HfSSe (P3m1, No. 156)
functional: PBE+D3(BJ)
static dielectric constant: 35
measured: HfSSe (CdI2 type, P-3m1): static permittivity 37 (in the basal plane, 298 K, from oscillator fit to reflectance, infrared reflectance)

calcite-type scandium orthoborate (R-3c, No. 167), under an applied pressure of 6 GPa
functional: DFT (PBE)
static dielectric constant: 14

Sr3PbF8 (Pm-3m)
functional: DFT (PBE)
static dielectric constant: 11

InAlO3 (R32), +2.25% uniaxial strain along [0001]
functional: DFT (PBEsol)
static dielectric constant: 13